Calculated properties

crystal, symmetry, system, theory, remark, result
AsVO4, Cmcm, -, PBE, doubtful, highest spin magnetic moment among all atomic sites 1.826 Bohr magnetons
LiAgH2, Pmn21, -, PBEsol, -, softest optical mode frequency at q = 0 (negative if unstable) 60.10 1/cm
ScYN2, C2/m, -, PBE, doubtful: it includes the strain energy of another functional's geometry, ΔEf -1.8 eV atom⁻¹
SiO2, I41/amd, -, vdW-DF-C09, doubtful: it includes the strain energy of another functional's geometry, E − E(P21) -72.36 meV per atom
Fe3Ni5, Pmm2, -, r2SCAN, -, density of states within about 0.2 eV of the Fermi energy 0.844 states/eV per atom; DOS spin polarization near EF -68.90 %; highest spin magnetic moment among all atomic sites 2.982 Bohr magnetons
CaSrBi, Imm2, -, PET-MAD-S 1.6 (machine-learned potential), -, ΔEf -0.9 eV atom⁻¹
ordered HfPtS3.5Se0.5, Cm, -, r2SCAN, -, average nearest-neighbor distance at the 6-coordinate Pt site 2.432 angstrom
ordered Mg0.375Zn0.625O, Pm, "ordered, space group Pm, 46% unlike pairs", rigid-ion Morse (force field), -, "E − E(Pm order, 42% unlike pairs) 0.382 meV per atom"
SnSSe, -, sheet, HSEsol, -, theoretical energy gap 1.5 eV
2H delafossite copper aluminum oxide, -, (0001) in-plane biaxial strain of +1.2%, PET-MAD-S 1.6 (machine-learned potential), -, total energy per atom referenced to zero strain 3.152 meV per atom; mean biaxial stress (tension positive) 4.139 GPa
Ti2MnSn, Fm-3m, -, TPSS, doubtful, theoretical energy gap 0.0 eV
orthorhombic magnesium germanium nitride, Pna21, (001) in-plane biaxial strain of -2.25%, PBE, without LO-TO splitting, highest optical phonon frequency at Γ 763 1/cm
ordered AlP0.5As0.5, P3m1, "(11-20)-plane biaxial strain: -4.5%, cell clamped out of plane", GFN1-xTB (tight binding), -, total energy per atom referenced to zero strain 47.35 meV per atom; mean biaxial stress (tension positive) -7.968 GPa
ZrWC, P3m1, -, PBE, -, theoretical energy gap 0.0 eV
ordered Sn0.5Ge0.5C4, R3m, -, r2SCAN, doubtful: it includes the strain energy of another functional's geometry, ΔEf 1.1 eV atom⁻¹
HfSi2C3, P63mc, -, PET-MAD-S 1.6 (machine-learned potential), -, ΔEf -0.2 eV atom⁻¹